O'3-NaNiO2 in C2/m (-1.5% biaxial strain in the (001) plane) was studied in r2SCAN, where its longest distance from Na to its first shell of neighbours equals 2.326 Å and its strain normal to the (001) plane equals 0.965 %.